DFT results

According to r2SCAN with semicore states, an O atom (bonded to 3 Ga at 1.86 to 1.88 Å) in In-Ga-Zn oxide (amorphous, 1:4:1 metal atomic ratio) (defect-free, quenched sample 5) (remark: such values missed their lab check; a learned potential made the glass) has a ¹⁷O quadrupole coupling constant (C_Q) of 5.78 MHz. According to DFT (r2SCAN), an O atom (bonded to 2 In and 2 Ga; 3.35 Å from the defect) at an O vacancy (charge +2; the missing O was bonded to 1 In and 2 Ga; nearest metals Ga at 2.1 Å, In at 2.1 Å, Ga at 2.2 Å, Ga at 2.6 Å and Ga at 3.4 Å) in amorphous In-Ga oxide (In:Ga = 1:2) (remark: such values missed their lab check; a learned potential made the glass) has a ¹⁷O quadrupole coupling constant (C_Q) of -3.69 MHz and an asymmetry η_Q of the quadrupole coupling tensor of 0.68. According to HSE06 on r2SCAN geometries, an O atom (bonded to 3 Ga and 1 Zn; to 2 Ga and 1 Zn without the defect; 3.54 Å from the defect) at an O vacancy holding one H (charge -1; as H on metal; the missing O was bonded to 1 Ga and 3 Zn; nearest metals Zn at 1.7 Å, Zn at 1.9 Å, Ga at 2.2 Å, Zn at 2.6 Å and Ga at 3.2 Å) in amorphous Ga-Zn oxide (Ga:Zn = 1:1) (remark: such values missed their lab check; a learned potential made the glass; metals trap two of the electrons) has a ¹⁷O quadrupole coupling constant (C_Q) of 3.00 MHz. At the HSE06 on r2SCAN geometries level, an O atom (bonded to 3 In; 3.91 Å from the defect) at interstitial H (charge -1; as H on metal; nearest metals Ga at 1.6 Å, In at 2.1 Å, In at 2.9 Å, Zn at 3.4 Å and Ga at 3.7 Å) in In-Ga-Zn oxide (amorphous, 2:1:3 metal atomic ratio) (remark: such values missed their lab check; a learned potential made the glass; usually not the lowest form at this charge; includes a lasting rearrangement of the glass) shows a ¹⁷O quadrupole coupling constant (C_Q) of 4.08 MHz. According to LAK on r2SCAN geometries, an O atom (bonded to 2 Ga and 1 Zn at 1.84 to 2.02 Å) in amorphous Ga-Zn oxide (Ga:Zn = 5:1) (defect-free, quenched sample 8) (remark: such values missed their lab check; a learned potential made the glass) has a ¹⁷O quadrupole coupling constant (C_Q) of 4.61 MHz. According to LAK on r2SCAN geometries, an O atom (bonded to 3 In; 3.56 Å from the defect) at an O vacancy (charge +2; the missing O was bonded to 1 In, 2 Ga and 1 Zn; nearest metals Zn at 2.4 Å, Ga at 2.5 Å, In at 2.8 Å, Ga at 2.9 Å and Ga at 3.5 Å) in In-Ga-Zn oxide (amorphous, 3:2:1 metal atomic ratio) (remark: such values missed their lab check; a learned potential made the glass; the sign means little, as η is near 1) has a ¹⁷O quadrupole coupling constant (C_Q) of 5.23 MHz. At the LAK on r2SCAN geometries level, an O atom (bonded to 4 In at 2.19 to 2.28 Å) in amorphous In-Ga-Zn oxide (In:Ga:Zn = 4:1:1) (defect-free, quenched sample 5) (remark: such values missed their lab check; a learned potential made the glass; the sign means little, as η is near 1) shows a ¹⁷O quadrupole coupling constant (C_Q) of 2.08 MHz. According to r2SCAN with semicore states, an O atom (bonded to 2 In, 1 Ga and 1 Zn at 1.87 to 2.26 Å) in amorphous In-Ga-Zn oxide (In:Ga:Zn = 10:1:1) (defect-free, quenched sample 7) (remark: such values missed their lab check; a learned potential made the glass) has a ¹⁷O quadrupole coupling constant (C_Q) of -1.18 MHz. At the LAK on r2SCAN geometries level, an O atom (bonded to 1 In and 2 Ga at 1.81 to 2.12 Å) in amorphous In-Ga-Zn oxide (In:Ga:Zn = 2:3:1) (defect-free, quenched sample 4) (remark: such values missed their lab check; a learned potential made the glass) shows a ¹⁷O quadrupole coupling constant (C_Q) of 4.39 MHz. At the DFT (r2SCAN) level, an O atom (bonded to 1 In and 2 Ga; 3.70 Å from the defect) at interstitial H (charge +1; as a hydroxyl; nearest metals Ga at 2.5 Å, Ga at 2.5 Å, Zn at 2.6 Å, In at 2.7 Å and In at 2.7 Å) in amorphous In-Ga-Zn oxide (In:Ga:Zn = 2:1:2) (remark: such values missed their lab check; a learned potential made the glass; includes a lasting rearrangement of the glass) shows a ¹⁷O quadrupole coupling constant (C_Q) of 5.48 MHz and an asymmetry η_Q of the quadrupole coupling tensor of 0.05. At the HSE06 on r2SCAN geometries level, an O atom (bonded to 2 In and 2 Ga; 2.50 Å from the defect) at an O vacancy with one H 2.8 Å away (charge -1; as H on metal; the missing O was bonded to 3 In and 1 Ga; the metals nearest to the vacant site are Ga at 1.4 Å, In at 2.0 Å, In at 2.5 Å, In at 3.6 Å and Ga at 3.9 Å) in In-Ga-Zn oxide (amorphous, 3:1:1 metal atomic ratio) (remark: such values missed their lab check; a learned potential made the glass; metals trap two of the electrons, and in HSE06 such forms are almost never as stable as charge +1) shows a ¹⁷O quadrupole coupling constant (C_Q) of 2.39 MHz. At the DFT (r2SCAN) level, an O atom (bonded to 3 In; 3.42 Å from the defect) at an O vacancy holding one H (charge +1; as H on metal; the missing O was bonded to 3 In and 1 Zn; nearest metals In at 2.0 Å, In at 2.3 Å, Zn at 2.6 Å, In at 2.7 Å and In at 3.6 Å) in amorphous In-Zn-O with In:Zn = 1:3 (remark: such values missed their lab check; a learned potential made the glass) shows a ¹⁷O quadrupole coupling constant (C_Q) of 4.66 MHz and an asymmetry η_Q of the quadrupole coupling tensor of 0.30. According to HSE06 on r2SCAN geometries, an O atom (bonded to 1 In, 1 Ga and 1 Zn; 3.25 Å from the defect) at two interstitial H from a split H2 (charge 0; as one H on metal and a hydroxyl; the metals nearest to either H are Zn at 1.7 Å, Zn at 1.8 Å, In at 2.7 Å, Zn at 2.7 Å and Zn at 2.7 Å) in In-Ga-Zn oxide (amorphous, 5:1:6 metal atomic ratio) (remark: such values missed their lab check; a learned potential made the glass) has a ¹⁷O quadrupole coupling constant (C_Q) of 5.17 MHz. At the r2SCAN with semicore states level, an O atom (bonded to 2 In, 1 Ga and 1 Zn at 1.88 to 2.22 Å) in amorphous In-Ga-Zn oxide (In:Ga:Zn = 1:3:2) (defect-free, quenched sample 8) (remark: such values missed their lab check; a learned potential made the glass; the sign means little, as η is near 1) shows a ¹⁷O quadrupole coupling constant (C_Q) of 2.95 MHz. At the DFT (r2SCAN) level, an O atom (bonded to 3 Ga; to 2 Ga without the defect; 3.37 Å from the defect) at an O vacancy (charge +2; the missing O was bonded to 3 Ga; nearest metals Ga at 1.6 Å, Ga at 2.0 Å, Ga at 2.1 Å, In at 2.9 Å and Ga at 3.6 Å) in amorphous In-Ga-O with In:Ga = 1:5 (remark: such values missed their lab check; a learned potential made the glass) shows a ¹⁷O quadrupole coupling constant (C_Q) of 4.77 MHz and an asymmetry η_Q of the quadrupole coupling tensor of 0.18. According to LAK on r2SCAN geometries, an O atom (bonded to 1 In and 3 Zn; 3.70 Å from the defect) at an O vacancy with one H 4.0 Å away (charge -1; as H on metal; the missing O was bonded to 2 In and 1 Ga; the metals nearest to the vacant site are Zn at 1.7 Å, In at 2.0 Å, In at 2.5 Å, Zn at 3.0 Å and Ga at 3.5 Å) in amorphous InGaZnO4 (cooled at 270 K/ps) (remark: such values missed their lab check; a learned potential made the glass; it may ionize in a larger cell; metals trap two of the electrons, and in HSE06 such forms are almost never as stable as charge +1) has a ¹⁷O quadrupole coupling constant (C_Q) of 2.32 MHz.